First-principles data

| formula | symmetry | method | remark | result |
|---|---|---|---|---|
| Sc6Ni5Ir | #65 | r2SCAN | - | width of hyperbolic range 0.00 eV; mean interband ε2 from 800 to 2500 nm 18 |
| Pd8Al2Se | #12 | r2SCAN | - | mean Bader charge (Pd) -0.47 e; mean Bader charge (Al) 1.97 e; mean Bader charge (Se) -0.15 e |
| ScMn6Al6 | Imm2 | r2SCAN | - | nearest neighbours (Mn–Mn) 2.48 Å; nearest neighbours (Mn–Al) 2.58 Å; nearest neighbours (Sc–Al) 2.94 Å |
| BiNbSe | #12 | r2SCAN | metallic, and in good metals electrons carry most of the heat | bulk over shear modulus 1.81; longitudinal sound speed 3.53 km/s; transverse sound speed 1.99 km/s; mean sound speed 2.22 km/s; Debye temperature 228 K; minimum lattice thermal conductivity 0.50 W/(m K) |